Calculated properties

At the r2SCAN+rVV10 level, Ni incorporated on the Pt sublattice (Ni_Pt) in intermetallic Zr3Pt2AuAl3 in P31m, no. 157 (1 out of 6) shows a density of states within about 0.4 eV of the Fermi level of 0.488 states/eV per atom.

According to r2SCAN meta-GGA, a neutral In monovacancy (V_In) in intermetallic ScIr2In in P4/mmm, no. 123 (32-atom supercell) has a mean outward shift of the defect site's first shell of neighbours of -0.051 Å and a largest shift of a host atom of 0.137 Å.

At the TM level, the (010) face of CsI2Br in Pnma, no. 62 (film 13.1 angstroms in thickness) (remark: doubtful: it includes the strain energy of another functional's geometry) shows a surface energy of 0.11 J/m².

At the HISS level, Br incorporated on the Se sublattice (Br_Se) (site 2 of 3) in a sheet of NiTa2Se6 (nickel tantalum selenide) (1 out of 18) shows a density of states within about 0.4 eV of the Fermi level of 0.110 states/eV per atom.

At the r2SCAN meta-GGA level, Mg2La2Bi2O (magnesium lanthanum bismuth oxide) in I4/mmm, no. 139 shows a density of states within about 0.4 eV of the Fermi level of 0.438 states/eV per atom.

According to LDA+U, CmO2 in Fm-3m, no. 225 has a largest spin moment on one atom of 6.340 μB.

According to r2SCAN meta-GGA, a neutral O vacancy (next to 1 Fe and 1 Ta) in K3Ta2FeO9 in P-3m1 (30-atom cell) has a mean outward shift of the defect site's first shell of neighbours of 0.255 Å and a largest shift of a host atom of 0.313 Å.

According to DFT-LDA, the (10-10) face of Y3NiGa3Si2 (yttrium nickel gallium silicide) in P-62m, no. 189 (film 17.6 angstroms in thickness) (remark: doubtful: it includes the strain energy of another functional's geometry) has a surface energy of 1.32 J/m².